DFT results

orthorhombic ScNiAl2 (Cmcm) by DFT-r2SCAN -> shear modulus 73 GPa, Young's modulus 180 GPa